First-principles data

LAK on r²SCAN geometries gives an O atom (bonded to 1 Ga and 3 Zn at 1.94 to 2.02 Å) in amorphous InGaZnO4 (defect-free, quenched sample 4) (remark: such values missed their lab check; a learned potential made the glass) a ¹⁷O C_Q of 1.34 MHz.